Computed values

Compound; Symmetry; Functional; V/N [Å3/atom]
CaNRh; P4/mmm, no. 123; PET-MAD-S 1.6 (machine-learned potential); 16
CuSe3TlZr; Cmcm, no. 63; DFT (r2SCAN); 24
Sr5Ta3SbO15; P3m1; MACE-MPA-0 (machine-learned potential); 14
Fe2Co3Pt2; C2/m; PET-OMat-S (machine-learned potential); 12
CuS2Se3Y6; C2/m, no. 12; PET-OMat-S (machine-learned potential); 23
ordered Zr0.5Ti1.5B; Cm, no. 8; HISS; 14
ordered Ba0.75Ca0.25Se; Cmmm, no. 65; DFT-PBEsol; 33
FeGa2Ni5; I4/mmm, no. 139; DFT-PBEsol; 11